Calculations on VFeNiGa (No. 119) with r²SCAN yield a nearest neighbours (Fe–Ga) of 2.50 Å, a nearest neighbours (V–Fe) of 2.50 Å and a nearest neighbours (V–Ni) of 2.50 Å.
With r²SCAN, we obtain for CrCo3Ni (No. 2) a volume of 11.0 Å³ per atom.
Calculations on Sc2Ni15Ir2 (No. 166) with r²SCAN yield a states at the Fermi level per eV per atom of its element (Sc 3d) of 0.33, a states at the Fermi level per eV per atom of its element (Ni 3d) of 0.95 and a states at the Fermi level per eV per atom of its element (Ir 5d) of 0.96.
Calculations on Ba4Sm4Zn3PtO15 (P63mc) with r²SCAN yield a nearest neighbours (Zn–O) of 1.92 Å, a nearest neighbours (Pt–O) of 2.01 Å, a nearest neighbours (Sm–O) of 2.30 Å and a nearest neighbours (Ba–O) of 2.73 Å.
With r2SCAN+rVV10, we obtain for Sc3Bi2Te (No. 12) a plasma frequency of 3.42 eV, a rms Fermi velocity of 5.54 ×10⁵ m/s, a resistivity times mean free path of 23.8 ×10⁻¹⁶ Ω m², a lowest plasma frequency of 3.20 eV, a highest plasma frequency of 3.56 eV and a resistivity times mean free path along best axis of 22.4 ×10⁻¹⁶ Ω m².
With r2SCAN+rVV10, we obtain for Tl2BiGaI6 (No. 146) an electrons per atom (filled shells, Tl 6s) of 2.0, a band centre from the valence band top (filled shells, Tl 6s) of -4.99 eV, an electrons per atom (filled shells, Tl 6p) of 0.9, an electrons per atom (filled shells, Bi 6s) of 2.0, a band centre from the valence band top (filled shells, Bi 6s) of -11.28 eV and an electrons per atom (filled shells, Bi 6p) of 2.3.
With r²SCAN, we obtain for LaMg6Sn2 (P4/mmm) a states at the Fermi level of 0.35 per eV per atom.
With r²SCAN, we obtain for Ca2ZrIr3 (P63/mmc) a plasma frequency of 3.70 eV, a rms Fermi velocity of 3.50 ×10⁵ m/s, a resistivity times mean free path of 14.4 ×10⁻¹⁶ Ω m², a lowest plasma frequency of 3.65 eV, a highest plasma frequency of 3.81 eV and a resistivity times mean free path along best axis of 14.2 ×10⁻¹⁶ Ω m².
With r²SCAN, we obtain for SrCuCmS3 (No. 63) a volume of 22.5 Å³ per atom.
With r²SCAN, we obtain for Y3Zn (No. 123) a bulk modulus of 45 GPa.
Calculations on TiVCo2 (P4/mmm) with r²SCAN yield a reflectance (450 nm) of 55 %, a reflectance (550 nm) of 52 %, a reflectance (633 nm) of 50 % and a reflectance (650 nm) of 50 %.
Calculations on RbV3O8 (P21/m) with r²SCAN yield a volume of 13.8 Å³ per atom.
With r²SCAN, we obtain for AgGa3Sn (No. 11) a unscreened plasma energy of free electrons of 6.48 eV, a least unscreened plasma energy over polarisations of 5.60 eV, a lowest plasmon of 13.21 eV, a plasmonic quality −ε1/ε2 at 633 nm of 1.1, a sunlight absorbed by an opaque piece of 21 % and a daylight through a 10 nm film of 15 %.
Calculations on BiSiF7 (No. 4) with r²SCAN yield a field gradient Vzz (Bi) of -15.9 ×10²¹ V/m², a field gradient's asymmetry (Bi) of 0.99, a quadrupole coupling size (Bi) of 162 MHz, a highest NQR line (Bi) of 24.8 MHz, a field gradient Vzz (Si) of 0.25 ×10²¹ V/m² and a field gradient's asymmetry (Si) of 0.27.
Calculations on BaPd2Zn5 (No. 71) with r²SCAN yield a shear modulus of 18.6 GPa, a Young's modulus of 49.4 GPa, a Poisson ratio of 0.33, a density of 7.25 g/cm³, a hydrostatic bulk modulus of 46.9 GPa and a universal anisotropy index of 0.38.
With r2SCAN+rVV10, we obtain for KAgPu2Cl8 (No. 10) an electron density of states mass of 19 m_e, an effective density of conduction states at 300 K of 2e+21 per cm³, a distance to the next conduction band of its spin of 0.15 eV, a hole density of states mass of 32 m_e, an effective density of valence states at 300 K of 4.5e+21 per cm³ and a distance to the next valence band of its spin of 0.09 eV.